Calculations on Se on S's site next to interstitial H in 2H-MoS2 in P63/mmc (2H polytype, at the measured lattice, charge +1, atom: Mo with 5 S at 2.37 to 2.40 Å and 1 Se at 2.53 Å, 2.5 Å from the defect) with HSE06 ΔSCF on r²SCAN geometries (remark: such values missed their lab check, which had only other elements) yield a core-level Mo 3d binding-energy shift (relative to the perfect crystal) of 0.37 eV.